DFT results

crystal	symmetry	system	functional	remark	energy of substitution [eV]
MgZrRhZn	F-43m	tin substitutional on magnesium, site fraction 1/8	PET-OMat-S (machine-learned potential)	-	-0.29
ordered LiIn0.5Ga0.5Se2	I-4	silicon substitutional on gallium, site fraction 1/5	r²SCAN+rVV10	-	2.24
Ca2TiPt3Si4	C222	Pd substituting for Pt (4-fold site), 1 in 9	BEEF-vdW	doubtful: it includes the strain energy of another functional's geometry	0.63
wurtzite CdSe	P63mc	Re substituting for Cd, 1 in 18	r2SCAN	doubtful	4.72
Sc4AsTe3	I4/mmm	phosphorus substitutional on tellurium (site 1 of 2), site fraction 1/12	r²SCAN+SOC	doubtful: it includes the strain energy of another functional's geometry	-0.69
BaIr2In9	P6/mmm	cadmium substitutional on indium (10-fold site), site fraction 1/18	r2SCAN	-	0.08
Ru2PtNiAl4	P4/mmm	copper substitutional on nickel, site fraction 1/4	r2SCAN	doubtful	0.65
PdAl2	Fm-3m	ruthenium substitutional on palladium, site fraction 1/16	r2SCAN	doubtful	1.02
ordered Sr0.75Ca0.25Ag	P4/mmm	cadmium substitutional on silver, site fraction 1/16	HSE06	-	-0.05
ordered Ta0.25Nb0.75P	Cm	tungsten substitutional on tantalum (site 2 of 2), site fraction 1/4	r2SCAN	-	1.17
chalcopyrite AgInTe2	-	zinc substitutional on indium, site fraction 1/8	PBEsol	doubtful	0.23
MgCd3Hg2Te6	C2	indium substitutional on mercury (site 2 of 2), site fraction 1/6	PET-MAD-S 1.6 (machine-learned potential)	-	-0.54
RhCu3	I4/mmm	silver substitutional on copper (site 1 of 2), site fraction 1/24	PET-OMat-S (machine-learned potential)	-	0.49
hexagonal WSi2	P6222	Ce substituting for W, 1 in 9	r2SCAN	-	2.80
In7N3P3As	Cm	zinc substitutional on indium (site 3 of 7), site fraction 1/14	r2SCAN	-	0.38
UNCl	P4/nmm	lanthanum substitutional on uranium, site fraction 1/8	PBEsol	-	-1.57
Y2PtCu4Ga3	P-4m2	zirconium substitutional on yttrium, site fraction 1/8	r²SCAN+SOC	doubtful: it includes the strain energy of another functional's geometry	0.89
Sr2Ru2As2N	C2/m	Ge substituting for As, 1 in 8	HSE06	doubtful: it includes the strain energy of another functional's geometry	0.55
ordered PbSn2Se2.5Te0.5	P3m1	indium substitutional on tin (site 2 of 4), site fraction 1/12	LDA	doubtful: it includes the strain energy of another functional's geometry	-0.02
RuIrCo	I4mm	gold substitutional on ruthenium, site fraction 1/9	PET-OMat-S (machine-learned potential)	-	0.80
Ta3Zn2N	P4132	carbon substitutional on nitrogen, site fraction 1/4	PET-OMAD-S (machine-learned potential)	-	1.39
beta-InSe	-	tellurium substitutional on selenium, site fraction 1/16	LDA	doubtful: it includes the strain energy of another functional's geometry	0.45
Cs4HClBr2	P2/m	I substituting for Cl, 1 in 4	SevenNet-l3i5+D3(BJ) (machine-learned potential)	-	0.90
chalcopyrite ZnSnAs2	-	phosphorus substitutional on arsenic, site fraction 1/16	BLYP	doubtful: it includes the strain energy of another functional's geometry	-0.04
Y6PdCu5	Cmmm	platinum substitutional on copper (site 2 of 3), site fraction 1/15	r2SCAN	-	-2.22
2H Cu3Al martensite	-	germanium substitutional on copper (site 1 of 2), site fraction 1/24	PET-OMat-S (machine-learned potential)	-	0.42
ordered Zr0.5Ti0.5SiO4	Cm	tantalum substitutional on titanium, site fraction 1/4	PBEsol	-	1.46
Fe2Co3Ni3	P-4m2	manganese substitutional on iron (next to 8 Co and 4 Ni), site fraction 1/8	PBEsol	-	0.29
rhombohedral Al4C3	R-3m	V substituting for Al (4-fold site), 1 in 36	PBEsol	-	1.54
Sr2Ag3Zn4Sn	C222	cadmium substitutional on zinc (site 1 of 3), site fraction 1/12	r2SCAN	-	-0.03
orthorhombic CuGeO3	Pmma	Al substituting for Cu, 1 in 8	r²SCAN+D3(BJ)-ATM	not the ground state	-5.03
MoN	P63/mmc	zinc substitutional on molybdenum (site 1 of 2), site fraction 1/16	vdW-DF3-opt1	doubtful: it includes the strain energy of another functional's geometry	1.65